We ran DFT-HSE06 on the (110) face of Mg3MoN4 (C2/m, no. 12) (11.2 Å thick layer) and found that its E_surf is 1.8 J/m^2.

We ran HSE06+D3(BJ) on an isolated sheet of cupric sulfate (P2_1/m, no. 11) (2-layer) (remark: not the ground state) and found that its calculated bandgap is 3.4 eV.

We ran r2SCAN+D3(BJ)-ATM on HfZr2 (P6/mmm, no. 191) and found that its ΔH_f is 0.0 eV per atom.

We ran DFT-PBEsol on Fe4RhPd4 (I4/mmm, no. 139) and found that its volume per atom is 13 Å3/atom.

We ran DFT-r2SCAN on the (010) face of La2OS2 (Cmc2_1, no. 36) (7.6 Å thick layer) and found that its E_surf is 0.9 J/m^2.

When Zr substituting for Cu in Pt7Cu (Fm-3m) (1 in 4) is calculated with DFT-r2SCAN, the a is 7.845 Å, the average distance from the dopant site to its 12 nearest neighbors is 2.804 Å and the ΔV/V (per-atom volumes) is 1.534 %.

When a neutral germanium vacancy defect (4-fold site) in La2Rh4Ge3Si (P-4m2, no. 115) (40 atoms per supercell) is calculated with DFT-HSE06, the electronic DOS in a window of about ±0.4 eV centered on the Fermi energy is 0.424 states/eV per atom.

We ran DFT-PBEsol on a thin film exposing the (100) face of CaCuAl (thickness t ≈ 14 Å (ordered-cell indices)) and found that its a is 4.282 Å, its unit-cell edge length b is 7.729 Å, its average nearest-neighbor distance ⟨d_NN⟩ is 2.631 Å and its vertical distance between the top and bottom atoms is 13.09 Å.

When a neutral tellurium-on-selenium antisite defect (site 2 of 3) in Pb4Sn2Se3Te3 (P1, no. 1) (24 atoms per supercell) is calculated with M06-SX, the calculated widest gap in the density of states around E_F is 0.473 eV and the calculated ε(lowest unoccupied) − ε(highest occupied) is 0.473 eV.

When ZrCuGaSe3 (Cmcm, no. 63) is calculated with PET-OMAD-S (machine-learned potential), the volume per atom is 21 Å3/atom.

When a (001) film of Fe2AgS3 (about 11 Å thick, with Se for the outermost S) is calculated with DFT-PBEsol (remark: doubtful), the magnetic moment is 0.4 μB/atom.

We ran HSE12s on the (010) surface of In2GaP2Sb (Cm) (8.4 Å film) and found that its calculated smallest direct gap is 1.737 eV.